Calculations on a Nb atom occupying a Ti lattice site (NbTi) in antiperovskite Ti3AlC (1 in every 24 substituted) with BEEF-vdW yield a ΔE_sub of 0.57 eV.
Calculations on an In atom occupying a Pb lattice site (InPb) in Rb2CdPb in No. 63 (1 in every 8 substituted) with GGA-PBEsol yield a ΔE_sub of 0.63 eV.
Calculations on a Sn atom occupying a Ga lattice site (SnGa) (site 3 of 3) in Ca2Zn3Ga4Si in No. 21 (1 in every 12 substituted) with PET-MAD-S 1.6 (machine-learned potential) yield a ΔE_sub of 0.59 eV.
Calculations on a Cd atom occupying a Hg lattice site (CdHg) (site 1 of 2) in BeHg6Te7 in No. 146 (1 in every 12 substituted) with SOGGA11 (remark: doubtful: it includes the strain energy of another functional's geometry) yield a ΔE_sub of -0.47 eV.
With LDA, we obtain for As substituting for C in Sc4C3 in I-43d (1 in 12) (remark: doubtful: it includes the strain energy of another functional's geometry) a ΔE_sub of -0.10 eV.
Calculations on a Zr atom occupying a Bi lattice site (ZrBi) in a sheet of Bi2Sb2S3Te3 (1 in every 4 substituted) with GGA-PBEsol yield a ΔE_sub of -2.33 eV.
Calculations on a Zn atom occupying a Ga lattice site (ZnGa) (site 1 of 3) in Ga3Al3AsSb5 in No. 6 (1 in every 6 substituted) with SOGGA yield a ΔE_sub of 0.46 eV.
Calculations on a Te atom occupying a Se lattice site (TeSe) in Ag2CdSiS2Se2 in No. 5 (1 in every 8 substituted) with mBEEF (remark: doubtful: it includes the strain energy of another functional's geometry) yield a ΔE_sub of 0.45 eV.
Calculations on a Mn atom occupying a Te lattice site (MnTe) in hexagonal gallium telluride (1 in every 16 substituted) with r²SCAN+rVV10 (remark: doubtful: it includes the strain energy of another functional's geometry) yield a ΔE_sub of 2.84 eV.
With r²SCAN, we obtain for a Cr atom occupying a vanadium lattice site (Cr_V) in TiV2Si6 in No. 21 (1 in every 8 substituted) a ΔE_sub of 0.90 eV.
With r²SCAN, we obtain for a Se atom occupying a Te lattice site (SeTe) in Cu3NiTe4 in No. 215 (1 in every 16 substituted) a ΔE_sub of -0.25 eV.
With OFR2, we obtain for a Br atom occupying a Se lattice site (BrSe) in BaAg2SiSe2Te2 in No. 42 (1 in every 8 substituted) (remark: doubtful: it includes the strain energy of another functional's geometry) a ΔE_sub of 0.45 eV.
With r²SCAN+D3(BJ), we obtain for a Sb atom occupying a Se lattice site (SbSe) in K2Sc2Bi2Se in No. 139 (1 in every 5 substituted) a ΔE_sub of 2.96 eV.
With HSE, we obtain for a Mn atom occupying an In lattice site (MnIn) (11-fold site) in Ni2In3 in No. 164 (1 in every 18 substituted) a ΔE_sub of 0.23 eV.
Calculations on an Ag atom occupying an Ir lattice site (AgIr) in IrRhCoAl3 in No. 99 (1 in every 4 substituted) with PET-OMat-S (machine-learned potential) yield a ΔE_sub of 2.28 eV.
Calculations on a S atom occupying an O lattice site (SO) (3-fold site) in PdAgO3 in No. 65 (1 in every 18 substituted) with LDA (remark: doubtful: it includes the strain energy of another functional's geometry) yield a ΔE_sub of 1.38 eV.
Calculations on a Ti atom occupying a Mo lattice site (TiMo) (next to 12 Fe and 4 Mo) in ScMo3Fe8 in No. 156 (1 in every 9 substituted) with r²SCAN (remark: doubtful) yield a ΔE_sub of -0.74 eV.
Calculations on an O atom occupying a N lattice site (O_N) in V3Ga2N in No. 213 (1 in every 4 substituted) with LDA (remark: doubtful: it includes the strain energy of another functional's geometry) yield a ΔE_sub of -0.83 eV.
With HSE, we obtain for a Zn atom occupying a Si lattice site (ZnSi) in D88 Zr5Si3 (1 in every 12 substituted) (remark: doubtful) a ΔE_sub of 1.96 eV.
Calculations on a Bi atom occupying a Si lattice site (BiSi) in cubic barium disilicide (1 in every 32 substituted) with HSE yield a ΔE_sub of 0.53 eV.
With PET-OMat-S (machine-learned potential), we obtain for a Ge atom occupying a P lattice site (GeP) in Zn3PBrI2 in No. 6 (1 in every 4 substituted) a ΔE_sub of 1.71 eV.
With r²SCAN, we obtain for a P atom occupying an O lattice site (PO) in Rb3WO3F3 in No. 146 (1 in every 9 substituted) a ΔE_sub of 5.54 eV.
With GGA-PBEsol, we obtain for an Al atom occupying a Zn lattice site (AlZn) (5-fold site) in Sr2ScPt4Zn3 in No. 21 (1 in every 9 substituted) (remark: doubtful: it relaxed to a cell whose proportions differ from the given one's by over 8%) a ΔE_sub of -0.94 eV.
Calculations on a Pd atom occupying an Ag lattice site (PdAg) in Au5AgGa2 in No. 140 (1 in every 4 substituted) with GGA-PBEsol yield a ΔE_sub of -0.24 eV.
Calculations on a Zr atom occupying a Ta lattice site (ZrTa) in TaW7 in No. 123 (1 in every 4 substituted) with SOGGA (remark: doubtful: it includes the strain energy of another functional's geometry) yield a ΔE_sub of 0.60 eV.
Calculations on a Te atom occupying a Mg lattice site (TeMg) in ilmenite-type magnesium metagermanate in No. 148 (1 in every 8 substituted) with LAK (remark: doubtful: it includes the strain energy of another functional's geometry) yield a ΔE_sub of 9.91 eV.
Calculations on a Si atom occupying an Al lattice site (SiAl) (site 3 of 3) in ordered Sc0.5Al0.5N in No. 12 (1 in every 8 substituted) with GGA-PBEsol yield a ΔE_sub of 1.57 eV.
With LDA, we obtain for a Co atom occupying an In lattice site (CoIn) (site 1 of 2) in In3Te4 in No. 166 (1 in every 12 substituted) (remark: doubtful: it includes the strain energy of another functional's geometry) a ΔE_sub of 1.25 eV.
With LDA, we obtain for a Pb atom occupying a Mg lattice site (PbMg) in BaMg2Ge2 in No. 139 (1 in every 10 substituted) (remark: doubtful: it includes the strain energy of another functional's geometry) a ΔE_sub of 0.86 eV.
Calculations on a K atom occupying a Cs lattice site (KCs) in Cs2AgAuTe2 in No. 187 (1 in every 8 substituted) with MACE-MPA-0 (machine-learned potential) yield a ΔE_sub of 0.10 eV.
Calculations on a Sb atom occupying a Si lattice site (SbSi) (site 7 of 11) in Si11C3 in No. 8 (1 in every 33 substituted) with MACE-MPA-0 (machine-learned potential) yield a ΔE_sub of 0.91 eV.
With GGA-PBEsol, we obtain for Si substituting for Ge in Heusler FeCo2Ge in Fm-3m (1 in 8) a ΔE_sub of -0.81 eV.